Simulation summary

Crystal & Space group & Case & Theory & Remark & Result \\
\hline
MnP-type NiSi(010) / C11b WSi2(110) junction & - & stack given from the bottom upwards, 5:8 matched surface cells, coherency strain up to 2.2%, azimuthal misorientation 2° between successive crystals' close-packed rows & r²SCAN + Landauer transport & this method missed its lab check on sharp joins of pure metals; an idealized interface; sensitive to the cell, as the crystal has few channels & specific resistance 10.4 fΩ m²; average reflection probability for electrons incident from the lower NiSi 88.3 %; R̄ (incident from the upper WSi₂) 47.7 %; Landauer conductance per unit cross-sectional area 0.06517 ×10¹⁵ S/m² \\
fragmentation of surface-bound SiCl₂OCH(CH₃)₂ into surface-bound CH₃CH(CH₃)O and SiCl₂ on the Si-terminated (021) plane of C49-type TiSi₂ (a shortest, b longest) & - & - & rev-vdW-DF2 & - & TS O···Si distance (bond cleavage) 2.36 Å; imaginary frequency of the transition state (magnitude, rigid slab) 105 cm⁻¹; net Bader charge on the adsorbate in the activated complex -0.92 e; ZPE difference between transition state and initial state -0.05 eV \\
reaction of [Ru(H₂O)₆]²⁺ with C₃H₄N₂ in water to give [Ru(C₃H₄N₂)(H₂O)₅]²⁺ and H₂O & - & ligand, in any protonation state: imidazole & ωB97M-V/C-PCM//B3LYP-D4 with no outer waters & the same calculation in ωB97M-V/SMD missed its lab check & log10 of the association constant at 25 °C 10.0 \\
amorphous InGaZnO4 of low density (5.53 g/cm³) & - & Zn atom (bonded to 4 O; 2.50 Å from the defect) at interstitial H (charge -1; as a hydroxyl; nearest metals Zn at 2.4 Å, Zn at 2.5 Å, Zn at 2.6 Å, In at 3.3 Å and Ga at 3.4 Å) & r2SCAN & not checked against measurements; a learned potential made the glass; it may ionize in a larger cell; metals trap two of the electrons, and in HSE06 such forms are almost never as stable as charge +1; includes a lasting rearrangement of the glass; without the cell's charged background, about 0.2 eV higher per unit of positive charge; with the core hole its sign may differ & Zn 1s binding energy shift without final-state effects, relative to the Zn average in the defect-free film -0.23 eV; Zn 1s binding energy shift without final-state effects, relative to the same atom in the absence of the defect -0.30 eV \\
body-centered tetragonal indium & - & orientation-averaged, single crystal, diffuse surface scattering (p = 0) & RPBE + a Boltzmann size-effect model & not checked against measurements & 295 K resistivity of a square nanowire, 5 nm × 5 nm cross-section 27.2 micro-ohm cm; 295 K resistivity of a square nanowire, 10 nm × 10 nm cross-section 19.0 micro-ohm cm; 295 K resistivity of a square nanowire, 20 nm × 20 nm cross-section 14.9 micro-ohm cm; 295 K resistivity of a square nanowire, 50 nm × 50 nm cross-section 12.7 micro-ohm cm \\
a-InZnO (In:Zn = 1:3) & - & Zn atom (bonded to 4 O; to 5 O without the defect; 2.65 Å from the defect) at an O vacancy holding one H (charge -1; as H on metal; the missing O was bonded to 1 In and 3 Zn; nearest metals Zn at 1.5 Å, Zn at 1.7 Å, Zn at 1.8 Å, Zn at 2.6 Å and Zn at 2.9 Å) & r2SCAN & such values missed their lab check; a learned potential made the glass; metals trap two of the electrons, and in HSE06 such forms are almost never as stable as charge +1 & ⁶⁷Zn NQCC (C_Q) 19.5 MHz; η_Q 0.82 \\
amorphous SiO₂ with a methylated surface, used as a model of SiOCH, having 2.8 Si-CH₃ and 1.4 OH per square nanometer & - & reaction OH* + imidazole → N2C3H3* + H2O, 1.45 nm² supercell & r²SCAN+rVV10 & one patch of a glass that a learned potential made; the slab may have a lower form & Bader charge on the reacting Si atom in the transition state 3.34 e; Bader charge on the reacting O atom in the transition state -1.35 e; Bader charge on the reacting N atom in the transition state -1.45 e; Bader charge on the reacting H atom in the transition state 0.61 e \\
wurtzite zinc oxide & - & Li-Si pair (LiZn–SiZn), charge +1, atom: Si with 4 O at 1.64 to 1.67 Å, part of the defect & r²SCAN ΔSCF & such values missed their lab check; the frozen core may make Si's shifts 10 to 20% too large & Si 2p core-level shift with respect to Si_Zn in the +2 charge state -0.48 eV; Si 2p initial-state CLS vs. Si_Zn (q = +2) -0.51 eV; final-state component of the Si 2p CLS (vs. Si_Zn with q = +2) 0.03 eV \\
isolated neutral Hf–Pb atom pair & - & b = 0 trajectory on the lowest electronic state found, as a function of relative translational energy & scalar-relativistic MP2 & not checked against measurements; lacks spin-orbit coupling, which matters here & distance of closest approach at 1 eV 2.067 Å; distance of closest approach at 3 eV 1.981 Å; distance of closest approach at 10 eV 1.803 Å; distance of closest approach at 30 eV 1.573 Å; distance of closest approach at 100 eV 1.283 Å \\
bare (100) face of TiN & - & reaction SiH2I2 → SiH2I* + I* at a full inhibitor layer of aniline (bound by aniline → C6H6N* + ½ H2; 4.5 per nm²), less one molecule per cell,, surface cell area 1.78 nm², p = 10 Pa & transition-state theory on optB88-vdW//r²SCAN+rVV10 & not checked against measurements; an unconfirmed saddle; with estimated vibrations & Arrhenius activation energy at 400 °C, relative to the adsorbed state 0.47 eV; log10[k(400 °C)/s⁻¹] for the adsorbed precursor state reacting 9.8; log10(k_rev/s⁻¹) at 400 °C 10.3; log10 of the site-normalised forward rate (s⁻¹) at 400 °C, reverse step neglected 3.0 \\
surface V_Os on OsSi(110) (CsCl prototype, Os/Si termination) & - & unreconstructed surface & PBEsol + transition-state theory with r²SCAN vibrations & the same calculation in r2SCAN missed its lab check on pure metals' adatoms; this ideal face wouldn't be stable in equilibrium & lg D_defect (D in cm²/s, 300 °C, along [001]) -22.4; decimal logarithm of the thickness-weighted surface mass diffusivity δD in cm³/s at 100 °C, [001] direction, in the stoichiometric crystal -44.8; decimal logarithm of the thickness-weighted surface mass diffusivity δD in cm³/s at 300 °C, [001] direction, in the stoichiometric crystal -33.1; decimal logarithm of the thickness-weighted surface mass diffusivity δD in cm³/s at 400 °C, [001] direction, in the stoichiometric crystal -29.8 \\
nickel (Ni) & Fm3̄m, #225 & Cd impurity on the (111) surface, top-layer Cd_Ni substitution midway between A steps, unreconstructed (557) vicinal with 12.0 Å wide terraces, 1 Cd per 7.3 Å of step & RPBE on rescaled PBEsol geometries & - & Cd site moment, m(Cd) 0.0 μ_B \\
β-silicon nitride & - & Ge incorporated on the Si sublattice (GeSi), defect charge -2, off-center Ge resembling an interstitial next to a vacancy, scattering by free carriers excluded, mean over crystal directions & HSE06 (partly with r²SCAN force constants) + T-matrix and Boltzmann transport & the same calculation in r2SCAN missed its lab check on dopants that give free carriers; the defect's scattering is probably a little low; may not be converged in the phonon mesh; rough, as it's largely extrapolated to long waves; this method makes the pure crystal's conductivity far too high & κ_L at 300 K with 1 × 10²¹ defects/cm³ 29.9 W m⁻¹ K⁻¹ \\
substitutional N at the Sc site 4.9 Å below the Al/Sc-terminated Al₃Sc(111) surface & - & N moves off-site on relaxation & BEEF-vdW on rescaled rev-vdW-DF2 geometries & the same calculation in rev-vdW-DF2 missed its lab check on pure metals & formation energy of substitutional N at the Sc site relative to NH₃(g) − 3/2 H₂(g) and Sc(s) 2.55 eV \\
HCOOH(ads) → HCOO(ads) + H(ads) on the Rh(211) surface & - & - & harmonic transition-state theory on r²SCAN+rVV10//rev-vdW-DF2 & the same calculation in rev-vdW-DF2 missed its lab check on barriers; the slab's lower magnetic state isn't used & log₁₀ of the forward rate constant k_f (s⁻¹) at 200 °C 11.0; log₁₀ of the forward rate constant k_f (s⁻¹) at 300 °C 11.3; log₁₀ of the forward rate constant k_f (s⁻¹) at 400 °C 11.5; log10 of the site-normalized backward rate constant in s⁻¹ at unit coverages, 300 °C 2.4; log10 of the reactive sticking coefficient at 300 °C 0.0 \\
decomposition of chemisorbed or physisorbed CHOH to surface-bound COH and H on Co/Si-terminated CoSi₂(110) & - & - & rev-vdW-DF2 & not checked against measurements & energy change of the surface reaction, each species adsorbed on its own 0.44 eV \\